{"compound": "CH3OH* + O* → CH3O* + OH* step on the (10-11) surface of Ru", "method": "RPBE//rev-vdW-DF2", "activation barrier from the separately adsorbed reactants [eV]": 0.51}